Computed values

crystal  space group  system  functional  remark  average distance from the dopant site to its 3 nearest neighbors [Å]
2H-tungsten ditelluride  No. 194  Sb$_\text{Te}$ center, 1 of 16 replaced  rev-vdW-DF2  doubtful  2.751